DFT results

compound, symmetry, system, functional, remark, result
ZrSiGe, "Pm, #6", -, SevenNet-l3i5 (machine-learned potential), -, isotropic shear modulus μ (Hill approximation) 59.03 GPa; VRH Young's modulus 151.4 GPa; enthalpy of mixing ΔH_mix from the Cmcm end members ZrSi2 and ZrGe2 26.00 meV per atom; Poisson's ratio (Voigt–Reuss–Hill average) 0.282; polycrystalline longitudinal sound velocity 5.692 km/s; transverse elastic wave velocity in the polycrystal 3.136 km/s
zirconium aluminum silicide (Zr2AlSi2), "Immm, #71", -, GGA-PBEsol, -, minimum optical phonon frequency ω_min at the Γ point (imaginary modes negative) 131.7 cm-1
intermetallic CoNi4Al3, "Cmmm, #65", -, r²SCAN, doubtful: it includes the strain energy of another functional's geometry, ΔHf -0.49 eV/atom
purple plague (AuAl2), "Fm-3m, #225", "substitutional Cd on the Al site (Cd_Al), 1 in 16", GGA-PBEsol, -, N(E) within ~0.4 eV of EF 0.300 states/eV per atom